Calculated properties

When the first transition state in the aqueous cleavage of the Si-O bond of Si(NH2)3-OSiH3 (a cluster model of silicon oxynitride) by water (helped by NH3) (3 further explicit waters, etchant at 1 mol/L, associative path; at this point: Si-O forms and H transfer) is calculated with ωB97M-V/SMD//B3LYP-D4, the Si–O(leaving group) Wiberg bond index is 0.57, the IAO partial charge of the central Si is 1.74 e, the partial charge on the leaving oxygen from intrinsic atomic orbital analysis is -1.04 e and the Wiberg bond order of the Si–O bond being formed is 0.37.